Calculated properties

r2SCAN run on C on O's site with added H near the interface of amorphous SiO2 on amorphous InGaZnO4, 6.4 Å into the amorphous InGaZnO4 from interface 2 (remark: one site in one model; one charge is only metastable; includes a wider rearrangement of the stack; an unsure charge correction; its depth differs with its charge; the same calculation in HSE06 missed its lab check) finished: (+7/+6) charge transition level above the VBM of amorphous InGaZnO₄ = 3.23 eV, (+5/+4) charge transition level above the VBM of amorphous InGaZnO₄ = 3.36 eV
HISS run on N_O point defect close to the interface of amorphous Al₂O₃ on amorphous InGaZnO₄, a-Al₂O₃ side, 5.2 Å from interface 2, site with 3 Al nearest neighbors (remark: one site in one model; a metastable level in HSE06; includes a wider rearrangement of the stack; not converged with the cell's size; the same calculation in HSE06 missed its lab check) finished: (+2/+1) charge transition level above the VBM of amorphous InGaZnO₄ = 2.79 eV, (+1/0) charge transition level above the VBM of amorphous InGaZnO₄ = 2.59 eV
TASK run on C on O's site with added H near the interface of amorphous HfO2 on amorphous InGaZnO4, 3.1 Å into the amorphous InGaZnO4 from interface 1 (remark: one site in one model; a metastable level in HSE06; includes a wider rearrangement of the stack; its depth differs with its charge; the same calculation in HSE06 missed its lab check) finished: (+2/+1) charge transition level above the VBM of amorphous InGaZnO₄ = 1.34 eV